Simulation summary

Q: What does r2SCAN+rVV10 give for KCsAs2P [Fmmm, orthorhombic]?
A: The hole effective mass along the b axis is 0.41 m_e, the effective mass of holes in the a direction is 0.59 m_e and the hole effective mass along c is 0.92 m_e.

Q: What does r2SCAN give for Au4TiHf [P4/mmm, tetragonal]?
A: The Ti-site μ_spin magnitude (incl. SOC) is 0.65 Bohr magnetons and the net μ_spin (SOC) is 0.70 μB per formula unit.

Q: What does r2SCAN+rVV10 give for In5AuTe8 [C2, monoclinic]?
A: The electron effective mass m* is 0.14 m_e.

Q: What does r2SCAN+rVV10 give for C8H8Cl2CoN2S2 [C2/c, monoclinic]?
A: The Pugh's ductility index (B/G) is 2.05, the longitudinal sound velocity vL is 4.01 km s⁻¹, the shear sound velocity is 2.18 km s⁻¹, the mean acoustic wave velocity is 2.43 km s⁻¹, the Debye temperature (ΘD) is 314 K and the lower limit of lattice thermal conductivity is 0.87 W/mK.